When ordered In₀.₅Ga₀.₅P (space group P4/mmm, #123) is calculated with DFT-r2SCAN, the formation energy is 0.27 eV/atom.